We ran r²SCAN on Ti₂PtGa₂ (space group P4/mbm) and found that its small-sphere absorption in water over the 400–700 nm range is 12 μm²/μm³ and its small-sphere absorption in water over the 700–1350 nm range is 4.4 μm²/μm³.

When MgTlP (space group R3̄m) is calculated with r2SCAN+rVV10, the small-sphere absorption in water over the 400–700 nm range is 3.7 μm²/μm³ and the small-sphere absorption in water over the 700–1350 nm range is 0.31 μm²/μm³.

We ran r²SCAN on CaHfCu₄Al₂ (space group P6̄m2) and found that its small-sphere absorption in water over the 400–700 nm range is 17 μm²/μm³ and its small-sphere absorption in water over the 700–1350 nm range is 7.4 μm²/μm³.

We ran r²SCAN on Dy3Ni6Al2 (space group Im-3m) and found that its small-sphere absorption in water over the 400–700 nm range is 18 μm²/μm³ and its small-sphere absorption in water over the 700–1350 nm range is 4.6 μm²/μm³.